First-principles data

Compound & Space group & Case & Functional & Result \\
\hline
Al2Ga6Te3Se3S2 & Pm & at 4.5 GPa & GLLB-SC & direction-averaged hole mass m_h (harmonic mean) 0.305 m_e \\
ordered In0.6Ga0.4As0.2Sb0.8 & R3m & -1.6% biaxial strain in the (0001) plane & MACE-MPA-0 (machine-learned potential) & atomic volume 31.8 A^3/atom \\